pristine Ru(0001), O atom (in C5O5W; bonded to C; one of 3 alike) of the adsorbed product of the step W(CO)6 → W(CO)5* + CO*, coverage 0.99 per nm² by r2SCAN+rVV10 (remark: the product may have lower forms) -> d_O-C 1.14 Å, height along the surface normal, measured from the adsorbate-free slab's topmost heavy atom 4.9 Å
β-Ga₂O₃ (010) surface without adsorbates, O atom (bonded to C, and to Ga of the surface; accepting an H bond from O) of intact adsorbed hexafluoroacetylacetone (enol), coverage 0.73 per nm² by r2SCAN+rVV10 (remark: the surface is metastable, as it has a lower form; at best metastable, as a reacted form is lower; a bond of the surface opens) -> d_O-C 1.43 Å, O(adsorbate)-Ga(surface) bond distance 1.85 Å, r(H···A) as hydrogen-bond acceptor from O–H 1.37 Å, height along the surface normal, measured from the adsorbate-free slab's topmost heavy atom 1.6 Å
pristine Co(0001), O atom (in C4O4W; bonded to C; one of 3 alike) of the adsorbed product of the step W(CO)5* → W(CO)4* + CO* (earlier: W(CO)6 dissociates at its bond to CO), coverage 1.19 per nm² by r2SCAN+rVV10 (remark: the product may have lower forms) -> d_O-C 1.14 Å, height along the surface normal, measured from the adsorbate-free slab's topmost heavy atom 5.0 Å
TiN(111) slab capped by a complete layer of NH in place of the next N plane, O atom (bonded to C and Al; accepting an H bond from N) of intact adsorbed AlMe2(OiPr), coverage 1.08 per nm² by r2SCAN+rVV10 (remark: an idealized termination) -> d_O-C 1.41 Å, d_O-Al 1.77 Å, r(H···A) as hydrogen-bond acceptor from N–H 1.70 Å, height along the surface normal, measured from the adsorbate-free slab's topmost heavy atom 2.4 Å
F-terminated m-HfO₂(1̄11) (18.3 F nm⁻²), O atom (bonded to C, and to Hf of the surface) of intact adsorbed EtCOOH, coverage 0.76 per nm² by r2SCAN+rVV10 (remark: the surface is metastable, as it has a lower form; a bond of the surface opens) -> d_O-C 1.25 Å, O(adsorbate)-Hf(surface) bond distance 2.17 Å, height along the surface normal, measured from the adsorbate-free slab's topmost heavy atom 0.0 Å
bare, unpassivated amorphous Al₂O₃, O atom (in C2H3O2; bonded to C, and to Al of the surface) of reacted acetic acid (split into C2H3O2 (on Al) and H (on O)), coverage 0.90 per nm² by r2SCAN+rVV10 (remark: one small patch, and a learned potential made the glass; other products may be lower) -> d_O-C 1.31 Å, O(adsorbate)-Al(surface) bond distance 1.78 Å, height along the surface normal, measured from the adsorbate-free slab's topmost heavy atom 1.5 Å